{"formula": "Ca3SeSi", "sg": "Imma", "xc": "HSE06@PBE", "theoretical Eg [eV]": 1.0}
{"formula": "ZrSnS2Se2", "sg": "C2", "case": "+3% uniaxial strain along [010], other dimensions held", "xc": "optB88-vdW", "theoretical Eg [eV]": 0.9}
{"formula": "NbPdS6Ta", "case": "two-dimensional (2D) nanosheet, +1.5% uniaxial strain along a shortest lattice vector", "xc": "PBE", "theoretical Eg [eV]": 0.0}
{"formula": "ordered K0.5Li0.5Te", "sg": "P63/mmc", "xc": "HSE06", "theoretical Eg [eV]": 0.8}